DFT results

## triclinic Si$_{3}$GeN$_{4}$O$_{2}$ (P1)
SevenNet-0+D3(BJ) (machine-learned potential) results
energy of mixing from Ge2N2O and Si2N2O in the Cmc21 structure: 1.368 meV/atom